{"formula": "molybdenum disulphide", "case": "lattice Mo atom given an initial recoil energy, 2H, PKA with 6 S neighbours, 150 atoms, T = 0 K, r2SCAN+rVV10 lattice, ≈3° from the reverse of one bond vector, 42° from the closest bond vector, θc = 47°, passing 1.3 Å from the S atom 3.8 Å ahead, one run with E_PKA = 27.1 eV", "xc": "r2SCAN molecular dynamics", "instantaneous KE of the primary recoil (t = 70.64 fs) [eV]": 4.51, "instantaneous KE of the primary recoil (t = 102.08 fs) [eV]": 3.33, "instantaneous KE of the primary recoil (t = 153.01 fs) [eV]": 0.35, "instantaneous KE of the primary recoil (t = 230.19 fs) [eV]": 1.19, "instantaneous KE of the primary recoil (t = 340.29 fs) [eV]": 0.21, "instantaneous KE of the primary recoil (t = 509.79 fs) [eV]": 0.05}